Simulation summary

Within HSE06, the (001) surface of Ga4Sb3As in I-42m (ending in half a plane of Sb over 2 Ga, from the bulk band edges) is found to have an electron affinity of 4.08 eV.

Within r2SCAN+U, CaMn(BO3)2(10-11) surface in R-3 (outermost layer O, subsurface a half-occupied layer of Ca and B, from the bulk band edges) is found to have an electron affinity of 4.36 eV.

Within HSE06, ScCrN2(10-11) surface in R-3m (outermost layer a half-occupied layer of Sc, subsurface N, from the bulk band edges) is found to have an electron affinity of 0.36 eV.

K2Fe(SO4)F3(110) surface in Pbcn (outermost layer a half-occupied layer of O, subsurface K, from the bulk band edges) was studied in r2SCAN+U, where its electron affinity equals 3.53 eV.

Within HSE06, orthorhombic perovskite strontium plumbate(010) surface (outermost layer O, subsurface Pb, from the bulk band edges) is found to have an electron affinity of 5.20 eV.

The (001) surface of Ba2NiF6 in I4/mmm (ending in F over Ba, from the bulk band edges) was studied in HSE06, where its electron affinity equals 1.15 eV.

KLi3PbO4(114) surface in P-1 (outermost layer KLi3PbO4, subsurface KLi3PbO4, from the bulk band edges) was studied in HSE06, where its electron affinity equals 3.10 eV.

Within r2SCAN, cesium lead carbonate fluoride(10-10) surface in P-6m2 (outermost layer PbF, subsurface O, from the bulk band edges) is found to have an electron affinity of 2.16 eV.

The (211) surface of cubic YOF in F-43m (ending in half a plane of YOF over YOF, from the bulk band edges) was studied in r2SCAN, where its electron affinity equals 0.36 eV.

Within HSE06, the (21-34) surface of Ca3WO6 in R-3 (ending in Ca over CaO3, from the bulk band edges) is found to have an electron affinity of 1.45 eV.

C5H9CdClN2S3(001) surface in P-1 (outermost layer H (out of CH2), subsurface H (out of CH), C (out of CH), CH (out of CH2) and 2 H, from the bulk band edges) was studied in r2SCAN+rVV10, where its electron affinity equals 0.95 eV.

Within HSE06, K6Pb2O5(203) surface in P-1 (outermost layer PbO, subsurface K12Pb2O8, from the bulk band edges) is found to have an electron affinity of 0.54 eV.